Calculated properties

- Cl-for-O substitution in amorphous In-Zn oxide with 1 In to every 5 Zn, in place of an O atom that was bonded to four Zn atoms at 1.96, 1.99, 2.01 and 2.09 Å: DFT (r2SCAN) (remark: a learned potential made the glass; not checked against measurements; one site in one model) energy of the oxygen vacancy filling reaction with half a molecule of Cl2 (defect charge 0 unfilled and +1 filled, Fermi level at the conduction band minimum, negative if favoured) -2.82 eV, energy of the oxygen vacancy filling reaction with half a molecule of Cl2 (defect charge +2 unfilled and +1 filled, Fermi level at the conduction band minimum, negative if favoured) -1.90 eV
- Cl_O defect in a-In-Ga-Zn-O with a cation ratio of In:Ga:Zn = 1:1:2, host O site with Zn/In/Zn/In neighbours originally at 1.98/2.11/2.13/2.21 Å: HISS (remark: a learned potential made the glass; not checked against measurements; one site in one model; includes a lasting rearrangement of the glass) energy of the oxygen vacancy filling reaction with half a molecule of Cl2 (defect charge +2 unfilled and +1 filled, Fermi level at the conduction band minimum, negative if favoured) -2.66 eV
- F_O defect in a-In-Ga-Zn-O with a cation ratio of In:Ga:Zn = 1:3:2, site: O, original bonds: O–Ga 1.85 Å, O–Ga 1.87 Å, O–Ga 1.89 Å: HSE06 (relaxed in HSE06) (remark: a learned potential made the glass; not checked against measurements; one site in one model) energy of the oxygen vacancy filling reaction with half a molecule of F2 (defect charge +2 unfilled and +1 filled, Fermi level at the conduction band minimum, negative if favoured) -3.37 eV
- N-for-O substitution in amorphous Ga-Zn oxide with 2 Ga to every 1 Zn, O site originally coordinated by two Ga at 1.80 and 1.84 Å and one Zn at 2.13 Å: hybrid DFT (HSE06) (remark: a learned potential made the glass; not checked against measurements, and a related check on crystals missed; one site in one model) energy of the oxygen vacancy filling reaction with half a molecule of N2 (defect charge 0 unfilled and -1 filled, Fermi level at the conduction band minimum, negative if favoured) 0.06 eV, energy of the oxygen vacancy filling reaction with half a molecule of N2 (defect charge +2 unfilled and -1 filled, Fermi level at the conduction band minimum, negative if favoured) -0.90 eV